Computed values

Formula  Space group  System  Theory  Remark  Surface energy [J/m2]
PdAu4Al(010) surface  Amm2, No. 38  t_film = 8.0 Å  DFT (PBEsol)  -  1.24
PtGeTe(001) surface  P213, No. 198  t_film = 12.5 Å  DFT (PBEsol)  -  0.92
MgNiP(100) surface  P4/nmm, No. 129  t_film = 7.5 Å  DFT (PBEsol)  -  1.20
Nb7Rh6(10-11) surface  R-3m, No. 166  t_film = 8.9 Å  DFT (PBEsol)  -  2.77
TaNb2Ge2  P4/mbm  (101) surface, 9.4 Å film  BEEF-vdW  doubtful: it includes the strain energy of another functional's geometry  2.08
Ca4Zn3Sn(10-10) surface  R-3m, No. 166  t_film = 7.5 Å  r2SCAN+SOC  doubtful: it includes the strain energy of another functional's geometry  0.81
Rb2PdH4(100) surface  I4/mmm, No. 139  t_film = 15.0 Å  AM05  doubtful: it includes the strain energy of another functional's geometry  0.22
Fe3Pt2(001) surface  I4/mmm, No. 139  t_film = 9.2 Å  DFT (r2SCAN)  -  2.62
Sc3Co2Zn  P4/mmm  (110) surface, 8.7 Å film  MACE-MPA-0 (machine-learned potential)  -  1.35
Ni6GaAl5  Cmmm  (010) surface, 12.2 Å film  DFT (r2SCAN)  -  1.75
CaPtAl(010) surface  Pbcm, No. 57  t_film = 3.8 Å  r2SCAN+SOC  doubtful: it includes the strain energy of another functional's geometry  1.39
Au7Ag5  C2/m  (010) surface, 8.6 Å film  DFT-LDA  doubtful: it includes the strain energy of another functional's geometry  1.73
Hf4TiZn5(110) surface  P4/mmm, No. 123  t_film = 4.6 Å  PET-OMAD-S (machine-learned potential)  -  1.91
Mo3Zn2N(001) surface  P4132, No. 213  t_film = 10.1 Å  DFT-LDA  doubtful: it includes the strain energy of another functional's geometry  2.84
Hf3Zr2Mn(100) surface  Cmmm, No. 65  t_film = 7.3 Å  TM  doubtful: it includes the strain energy of another functional's geometry  2.10
BaInGa2Ge(100) surface  C2, No. 5  t_film = 4.8 Å  HISS+SOC  doubtful: it includes the strain energy of another functional's geometry  0.56
CaCo4Sn6(001) surface  I-42m, No. 121  t_film = 13.9 Å  r2SCAN+rVV10  -  1.26
Rh4Pt5Zn(101) surface  P4/mmm, No. 123  t_film = 10.8 Å  BEEF-vdW  doubtful: it includes the strain energy of another functional's geometry  1.91
Mg3Y3IrPt2(10-10) surface  P-62m, No. 189  t_film = 18.9 Å  DFT (PBEsol)  -  1.29
Ta5Mo4(101) surface  I4/mmm, No. 139  t_film = 12.1 Å  PET-MAD-S 1.6 (machine-learned potential)  -  3.14
Zr2Ge(100) surface  I4/mmm, No. 139  t_film = 3.9 Å  DFT (PBEsol)  -  1.94
Mn2FeSn(110) surface  F-43m, No. 216  t_film = 4.2 Å  HISS  doubtful: it includes the strain energy of another functional's geometry  0.31
Ni3Si4(001) surface  C2/m, No. 12  t_film = 4.5 Å  DFT-LDA  doubtful: it includes the strain energy of another functional's geometry  1.85
BaCo2Ge2(100) surface  I4/mmm, No. 139  t_film = 5.9 Å  SevenNet-0 (machine-learned potential)  -  0.71